Calculated properties

| formula | symmetry | theory | result |
|---|---|---|---|
| YbCo(OH)2Cl2 | Pm | r2SCAN+U+rVV10 | E_f -1.69 eV/atom |
| PrNi2In | #51 | r2SCAN meta-GGA | ⟨q_Bader⟩(Pr) 1.36 e; ⟨q_Bader⟩(Ni) -0.48 e; ⟨q_Bader⟩(In) -0.41 e |
| Ba3O2(PO4) | #8 | r2SCAN meta-GGA | hole effective mass m_h* at 3° from the (001) normal 15 m0 |
| Cs2PuO3 | #36 | r2SCAN meta-GGA | 300 K effective density of valence-band states N_V 8.9e+20 cm^-3; separation of the two highest valence bands in the VBM spin channel 0.10 eV; energy distance to the opposite-spin VBM 0.00 eV |
| Pd6In5Sn | #65 | r2SCAN meta-GGA | ħω_p (intraband, unscreened) 6.67 eV; smallest principal Drude plasma energy ħω_p 6.56 eV; lowest bulk plasmon energy 11.56 eV; LSPR quality factor −ε′/ε″ (λ = 633 nm) 0.57; fraction of incident sunlight absorbed by an opaque specimen 31 %; fraction of daylight transmitted by a 10-nm-thick film 37 % |
| Sc3PdPtIn3 | #174 | r2SCAN meta-GGA | Sc 3d orbital occupancy per atom 1.8; mean energy of the filled scandium 3d states measured from the Fermi level -2.23 eV; Pd 4d orbital occupancy per atom 9.3; mean energy of the filled palladium 4d states measured from the Fermi level -3.56 eV; Pt 5d orbital occupancy per atom 8.9; mean energy of the filled platinum 5d states measured from the Fermi level -3.84 eV |
| Ba2TaVS6 | C2/m | r2SCAN meta-GGA | electron density-of-states effective mass 1.9 m0; effective DOS N_c (T = 300 K) 6.6e+19 cm^-3; energy separation to the next conduction band of the same spin 0.19 eV; effective mass of a hole (m*_h) 2.0 m0; density of states effective mass of holes 1.8 m0; 300 K effective density of valence-band states N_V 5.8e+19 cm^-3 |
| KV2Br8 | #12 | r2SCAN+U+rVV10 | E_f -1.02 eV/atom |
| BaCu2S2 | #164 | r2SCAN meta-GGA | electron effective mass 0.58 m0 |
| BaCuBi | #194 | r2SCAN+rVV10 | 450 nm reflectance 35 %; 550 nm reflectance 49 %; 633 nm reflectance 53 %; 650 nm reflectance 52 % |
| Ti4MoRu3 | #123 | r2SCAN meta-GGA | ħω_p (intraband, unscreened) 5.08 eV; smallest principal Drude plasma energy ħω_p 4.13 eV; lowest bulk plasmon energy 10.93 eV; fraction of incident sunlight absorbed by an opaque specimen 41 %; fraction of daylight transmitted by a 10-nm-thick film 13 %; energy width ΔE of the hyperbolic window 0.00 eV |
| Ba2InGe | #11 | r2SCAN meta-GGA | E_f -0.64 eV/atom |